We ran HSE06 hybrid DFT on Cr on Mg's site in MgO (Fm-3m) (charge +1, spin 3/2, about Oh symmetry, nucleus: Mg with 6 O at 2.08 to 2.12 Å, 2.99 Å from the atom with the most spin, mean of 12 alike) (remark: the isotropic part lacks core polarization) and found that its isotropic ²⁵Mg hyperfine coupling a is -0.34 MHz and its axial ²⁵Mg hyperfine coupling b (A∥ = a + 2b) is -0.18 MHz.

We ran DD-PBE0 on HSE06 geometries on a defect pair of Mg replacing Al and F replacing O in theta-alumina (charge -1, spin 1/2, on the O site with 3 Al at a mean 1.83 Å and the Al site with 6 O at a mean 1.93 Å, about C1 symmetry, nucleus: Mg with 5 O at 1.97 to 2.16 Å and 1 F at 2.14 Å, part of the defect, 3.23 Å from the atom with the most spin) (remark: this charge is never the stable one; the isotropic part lacks core polarization) and found that its isotropic ²⁵Mg hyperfine coupling a is -3.10 MHz and its axial ²⁵Mg hyperfine coupling b (A∥ = a + 2b) is -0.45 MHz.